Formula; Space group; System; Method; Distance from the Fe atom to its nearest neighbour, O (charge +5) [Å]; Distance from the Fe atom to its nearest neighbour, O (charge +4) [Å]; Distance from the Fe atom to its nearest neighbour, O (charge +3) [Å]; Distance from the Fe atom to its nearest neighbour, O (charge +2) [Å]
WO3 (tungsten oxide); P21/c, #14; interstitial Fe (Fe_{i}); r²SCAN; 1.84; 1.80; 2.01; 1.99